DFT results

amorphous In-Ga-Zn oxide (In:Ga:Zn = 2:1:2), In atom (bonded to 6 O; 3.96 Å from the defect) at two interstitial H from a split H2 (charge 0; as one H on metal and a hydroxyl; the metals nearest to either H are Zn at 1.6 Å, In at 2.7 Å, In at 2.8 Å, Zn at 2.8 Å and In at 3.1 Å) by LAK on r2SCAN geometries (remark: such values missed their lab check, which had only other elements; a learned potential made the glass) -> ¹¹⁵In quadrupole coupling C_Q (eQV_zz/h) -163 MHz
amorphous indium gallium oxide with an atomic In:Ga ratio of 1:2, In atom (bonded to 6 O; 3.66 Å from the defect) at interstitial H (charge -1; as H on metal; nearest metals Ga at 1.7 Å, In at 2.1 Å, Ga at 2.5 Å, Ga at 3.1 Å and Ga at 3.4 Å) by HSE06 on r2SCAN geometries (remark: such values missed their lab check, which had only other elements; a learned potential made the glass; usually not the lowest form at this charge) -> ¹¹⁵In quadrupole coupling C_Q (eQV_zz/h) -176 MHz